{"formula": "AlIn7O12", "sg": "#1", "xc": "GGA-PBEsol", "mean distance from Al to its 6 nearest neighbours [Å]": 1.977}
{"formula": "AlIn2GaTe3Se", "sg": "#71", "xc": "r²SCAN", "mean distance from Al to its 6 nearest neighbours [Å]": 2.951}
{"formula": "Sc8AlInN10", "sg": "#2", "xc": "GGA-PBE", "mean distance from Al to its 6 nearest neighbours [Å]": 2.177}
{"formula": "YSc4AlGaN7", "sg": "#8", "xc": "GGA-PBEsol", "mean distance from Al to its 6 nearest neighbours [Å]": 2.129, "mean distance from Ga to its 6 nearest neighbours [Å]": 2.234}
{"formula": "AlInN2", "sg": "#10", "xc": "r²SCAN", "mean distance from Al to its 6 nearest neighbours [Å]": 2.123}
{"formula": "ScInAl2N4", "sg": "#10", "xc": "GGA-PBEsol", "mean distance from Al to its 6 nearest neighbours [Å]": 2.082}
{"formula": "YScAlInN4", "sg": "Pmm2", "xc": "GGA-PBEsol", "mean distance from Al to its 6 nearest neighbours [Å]": 2.181}
{"formula": "AlRhTa2O8", "sg": "#44", "xc": "GGA-PBEsol", "mean distance from Al to its 6 nearest neighbours [Å]": 1.919}